- NaCl-type LaP: DFT (r2SCAN) computed energy gap 0.11 eV
- Ba2GeTe2S2 (P21/m): Meep, on r2SCAN+rVV10 with the gap of HSE06 polarization extinction ratio (PER) of the wire grid at 248 nm 38.7 dB, TM transmittance of the wire-grid polarizer at 248 nm 38 %
- Ag4 Cd1 Sr1(2 2 1) slab (Cmmm, orthorhombic): DFT (r2SCAN) work function 3.41 eV
- Al1 Pt1 Sc1(2 0 1) slab (Pnma, orthorhombic): DFT (r2SCAN) E_surf 1.63 J/m2
- Al1 Ca7 O2 Tl2 (Cmmm, orthorhombic): r2SCAN, for the best-conducting or the mean polarisation (remark: above a zero of ε1 at 0.94 eV that is too damped to count) energy of the lowest-lying plasmon mode for the most conducting or the mean polarization 8.37 eV
- Cd1 Ga4 P4 S1 (R3m, rhombohedral): r2SCAN+rVV10 G-modulus 46 GPa, modulus of elasticity 117 GPa
- Bi1 Ga2 Sc5 (I4/mcm, tetragonal): DFT (r2SCAN) width of the photon-energy interval showing hyperbolic behaviour 0.00 eV, C* 7, L* value 71, redness (a*) 4, b* 6, minimum principal-axis plasma energy ħω_p,min 1.98 eV
- Cr8 O21 (P-1, triclinic), gap: own, wavelength: 612, thickness: 500: DFT (r2SCAN) computed absorption onset offset E_onset − E_g 0.06 eV, computed Kane energy at the minimum direct band gap 0.04 eV, optical constant n at 612 nm 2.90, birefringence (λ = 612 nm) 0.502
- C2 Ho2 Te1 (C2/m, monoclinic): hybrid DFT (HSE06) density 8.27 g/cm³, formation energy ΔE_cp relative to the most competing phases -7 meV atom⁻¹
- BaFe2O4 (P63): hybrid DFT (HSE06) computed E_g (direct) 4.62 eV
- Bi12RuO20 (I23): DFT (r2SCAN) density 9.08 g/cm³, formation energy ΔE_cp relative to the most competing phases 41 meV atom⁻¹, cohesion energy 3.98 eV atom⁻¹
- B2 Mo1 Nb2 (P4/mbm, tetragonal): Meep, on r2SCAN dense-line contrast of the mask 93.4 %, best focus (BF) difference between two pitches on the photomask 6.7 nm
- S1 Zn1 (F-43m, cubic), temperature: 300: Boltzmann equation in PET-MAD, on a structure that the potential relaxed and DFT didn't off-diagonal fraction κ_OD/κ_L at 300 K (phonon Boltzmann transport, MLFF) 1.21 %, four-phonon scattering rate normalized to the total rate for heat-carrying phonons at 300 K (BTE with MLP force constants) 24.4 %, phonon MFP at 50% of cumulative κ_L at 300 K from the Boltzmann transport equation with an MLIP 401.7 nm, lattice thermal conductivity along the a axis at 300 K from the Boltzmann transport equation with a machine learning interatomic potential 43.45 W m-1 K-1, κ_lat along the b axis at 300 K from the phonon Boltzmann equation with a machine-learned potential 43.45 W m-1 K-1, c-axis κ_lat at 300 K from Boltzmann transport with a machine-learned force field 43.45 W m-1 K-1; vs experimental value: thermal conductivity = 27 W/(m K) (m-S1 Zn1 grade), thermal conductivity = 0.264 W/(cm K) (zincblende, 273 K)
- cristobalite-type BAsO₄: G₀W₀@r2SCAN (with r2SCAN's spin-orbit coupling added) minimum vertical band gap from one-shot GW with spin-orbit coupling 8.75 eV, computed energy difference between the lowest direct and fundamental quasiparticle gaps (G₀W₀ including spin–orbit coupling) 0.45 eV
- Ge2TeS (Pm): r2SCAN+rVV10 G-modulus 14 GPa, modulus of elasticity 35 GPa
- C3 Co1 N3 Ra3 (P6₃/m, hexagonal): DFT (r2SCAN) bulk modulus B 50 GPa